Computed values

amorphous Al<sub>2</sub>O<sub>3</sub> network, reaction Al-O + HF → Al-F + H-O of one molecule with one Al-O bond, at one 1.88 Å bond picked for a low transition state, with the attacked Al bonded to 5 O, and the leaving O to 3 Al at angles of 94° and 131° to the bond, before the molecule comes by r²SCAN+rVV10 (remark: a learned potential made the glass) → net Bader charge of the aluminum atom under attack 2.51 e, Bader charge on the leaving O atom -1.67 e
amorphous In-Ga oxide (In:Ga = 1:1), O atom (neighbours Ga at 1.81 Å (which has 4 O), In at 2.11 Å (5 O), In at 2.16 Å (5 O); 2.61 Å from the defect) at an O vacancy holding one H (charge +1; as H on metal; the missing O was bonded to 1 In and 3 Ga; nearest metals Ga at 1.8 Å, In at 2.0 Å, Ga at 2.5 Å, Ga at 2.7 Å and Ga at 3.0 Å) by HSE06 on r²SCAN geometries (remark: such values missed their lab check; a learned potential made the glass) → NQCC C_Q for ¹⁷O 6.10 MHz, η (EFG) 0.66